{"compound": "aqueous equilibrium [Ni(H2O)6]²⁺ + P2O7⁴⁻ ⇌ [Ni(P2O7)(H2O)4]²⁻ + 2 H2O", "system": "ligand, in any protonation state: pyrophosphate", "method": "ωB97M-V/C-PCM//B3LYP-D4 with no outer waters", "remark": "the same calculation in ωB97M-V/SMD missed its lab check", "log stability constant (log₁₀ K) at 25 °C": 43.0}